DFT results

[r2SCAN+rVV10] orthorhombic Cu₃Na₂Se₃ (Cmcm, orthorhombic), (011)-oriented surface: work function = 4.27 eV